Simulation summary

When Sc3Sb2Se in Immm is calculated with PBEsol, the density of electronic states g(E) within roughly 0.2 eV on either side of the Fermi level is 0.373 states/eV per atom. When HfNi3 in Pm-3m (on the lattice of HfIr3) is calculated with revTPSS (remark: doubtful: the average over energy may be far from the value at the Fermi level itself, and can even change the other way), the density of electronic states g(E) within roughly 0.2 eV on either side of the Fermi level is 0.588 states/eV per atom. When MgPSe in #31 is calculated with vdW-DF2, the density of electronic states g(E) within roughly 0.2 eV on either side of the Fermi level is 0.445 states/eV per atom. When N₄TaTiZr₂ in #25 (fixed HfZr₂TiN₄ cell) is calculated with MS2, the density of electronic states g(E) within roughly 0.2 eV on either side of the Fermi level is 0.376 states/eV per atom.